DFT results

Task: estimate the HSE06 on r²SCAN geometries result for a Ga atom (neighbours O at 1.86, 1.88, 1.89 and 2.05 Å; H at 1.70 Å; nearest metal Ga at 2.78 Å; 1.7 Å from the defect) at an O vacancy holding one H (charge +1; as H on metal; the missing O was bonded to 1 In and 3 Ga; nearest metals Ga at 1.9 Å, Ga at 1.9 Å, Ga at 2.2 Å, In at 2.3 Å and Ga at 3.4 Å) in amorphous In-Ga oxide (In:Ga = 1:2) (remark: such values missed their lab check; a learned potential made the glass).
Answer: ⁷¹Ga quadrupolar coupling constant C_Q -22.3 MHz and EFG asymmetry parameter η 0.29